Computed values

We ran HSE06 ΔSCF on r2SCAN+rVV10 geometries on a surface Hf atom (bonded to 4 F and 4 O; 2.2 Å below the adsorbate-free surface's top heavy atom) beside intact adsorbed HCOOH on fluorinated (-111) facet of m-HfO2 (θ_F = 18.3 nm⁻²) (coverage 0.76 per nm²) (remark: its lab check passed, but had no case like this; the surface is metastable, as it has a lower form; its calibration, in a metal, may not carry over; a bond of the surface opens; less sure for a transition metal in a compound) and found that its Hf 4f7/2 core ionization energy (relative to the vacuum level of the surface with no adsorbate, calibrated using one experimental peak) is 24.88 eV.